HSE06 run on PtNa2Se2 (Cmc21) finished: volume = 22.8 Å³ per atom